When CuZn2BS4 (I-42m) is calculated with PBE, the average volume per atom is 17.1 Å3/atom.

When YTaN3 (Pbam) is calculated with r2SCAN, the average volume per atom is 13.0 Å3/atom.

When LiGaSnF6 (Pc) is calculated with PBEsol, the average volume per atom is 13.6 Å3/atom.

When CaFe3O6 (R-3) is calculated with r²SCAN+U, the average volume per atom is 10.7 Å3/atom.

When Fe6Zn2CN (Amm2) is calculated with r2SCAN, the average volume per atom is 11.2 Å3/atom.

We ran PBE on YFe2 (P63/mmc) and found that its average volume per atom is 16.2 Å3/atom.

When Co2CrBr6 (Pnnm) is calculated with PBE+U, the average volume per atom is 27.5 Å3/atom.

When Fe3Co4Ga (R-3m) is calculated with r2SCAN, the average volume per atom is 11.4 Å3/atom.